boron-doped wurtzite Al0.67Sc0.33N (12.5% of cation sites) (zero external stress, random alloy modelled by one Al26Sc16B6N48 SQS) was studied in r2SCAN, where its longitudinal acoustic velocity along c (open circuit) equals 8.09 km/s. Within transition-state theory on r2SCAN+rVV10, the reaction RuCp2 → C10H9Ru* + H* (by C-H scission; RuCp2 = bis(cyclopentadienyl)ruthenium) on bare (0001) face of ruthenium (cell footprint 1.01 nm², gas pressure set to 10 Pa) (remark: this method missed its lab check on sticking probabilities; a higher saddle may lie on the way) is found to have a log10 of the backward rate constant (s⁻¹) at 250 °C of 7.5 and a base-10 logarithm of the reactive sticking coefficient, 250 °C of 0.0.